{"formula": "[TeO(H3SiO4)2(OH)3]⁻ anion in water", "case": "octahedral, singlet, ligand bound by 2 O, protonated at O ×6; ligand, in any protonation state: silicate", "xc": "ωB97M-V/SMD//B3LYP-D4 with no outer waters", "intrinsic atomic orbital charge on Te [e]": 2.82, "mean intrinsic atomic orbital charge per H3SiO4 ligand [e]": -0.65, "mean intrinsic atomic orbital charge per hydroxide ligand [e]": -0.49, "intrinsic atomic orbital charge on the oxo ligand [e]": -1.05, "intrinsic atomic orbital charge on the most positive H [e]": 0.430}